Simulation summary

compound & symmetry & system & theory & remark & top optical phonon [cm⁻¹] \\
\hline
Ru$_2$Si$_5$ & P4/mmm & - & MACE-MPA-0 (machine-learned potential) & without LO-TO splitting & 472 \\
ordered Hf$_{0.5}$Zr$_{0.5}$Se$_2$ & C2/m & +6.75% shear strain between [010] and [001] & PBE+D3(BJ) & without LO-TO splitting & 239 \\